Formula, Symmetry, Case, Method, Strain along the (0001) plane normal [%]
Al₂GaN₄Sc, "P3m1, #156", -1.5% biaxial strain in the (0001) plane, PBEsol, 1.077
GaAlN2, P3m1, -1.5% biaxial strain in the (0001) plane, PBE, 0.723